Mo1 Nb2 Ni1 Ti2 in P4mm, (110) biaxial strain, ε = -3% by r2SCAN meta-GGA -> DOS within ~0.2 eV of E_F 0.986 states/eV per atom, strain energy per atom 15.42 meV per atom, mean in-plane stress σ_∥ (positive = tensile) -6.040 GPa